Simulation summary

At the r2SCAN meta-GGA level, Ca7Mg (space group Fm-3m) shows a reflectance at a wavelength of 450 nm of 68 %, a reflectance at a wavelength of 550 nm of 78 %, a reflectance at a wavelength of 633 nm of 79 % and a reflectance at a wavelength of 650 nm of 79 %. According to r2SCAN meta-GGA, Yb2Ni7 (space group R-3m) has an average Bader volume of Yb of 14.4 Å³ and an average Bader volume of Ni of 13.4 Å³. At the r2SCAN meta-GGA level, Fe2Ga (space group P-62m) shows a CIELAB lightness of 78, a redness (a*) of 1, a colour coordinate b* of 2 and a C* of 2. At the r2SCAN meta-GGA level, Ta5GaGe2 (space group I4/mcm) shows a Ta 5d orbital occupancy per atom of 4.1, a tantalum 5d band centre (filled states only, Fermi level at zero) of -2.41 eV, a Ga 4s orbital occupancy per atom of 1.0, a gallium 4s band centre (filled states only, Fermi level at zero) of -7.74 eV, a Ga 4p orbital occupancy per atom of 2.4 and a gallium 4p band centre (filled states only, Fermi level at zero) of -3.75 eV.